formula & symmetry & system & method & remark & result \\
\hline
GaAl2N3 & I-4m2 & (100) surface plane, 6.3 Å thick layer & r²SCAN & - & electron affinity 3.27 eV \\
Sr2RhGa6 & P-3m1 & - & PBEsol & - & density of states within about 0.2 eV of the Fermi level 0.457 states/eV per atom \\
Ga6AlN2P5 & Cm & Mg substituting for Ga (site 3 of 6), 1 in 12 & r²SCAN & - & lattice constant a 12.12 Å; lattice constant b 3.636 Å; lattice constant c 11.17 Å; mean distance from the doped site to its 4 nearest neighbours 2.442 Å; change in volume per atom 0.997 % \\
Y2RuCoSi2 & P-4m2 & neutral V_Y, 24-atom simulation cell & HSE06 & - & density of states within about 0.4 eV of the Fermi level 0.397 states/eV per atom \\
hexagonal chromium disilicide & - & Bi_Si, site fraction 1/18 & r²SCAN & - & net spin moment of the cell 1 μB; largest spin moment on one atom 0.337 μB \\
BaPt2Zn4 & P42/mnm & Au_Pt, site fraction 1/8 & r2SCAN+SOC & - & density of states within about 0.4 eV of the Fermi level 0.293 states/eV per atom \\
WTi5C4Si2 & P3m1 & neutral V_Ti (site 5 of 5), 48-atom supercell, elemental reference states & r2SCAN+SOC & doubtful: it includes the strain energy of another functional's geometry & defect formation energy 6.45 eV \\
YAgSn2S4 & P2/m & - & MACE-MPA-0 (machine-learned potential) & - & energy of formation -0.81 eV per atom \\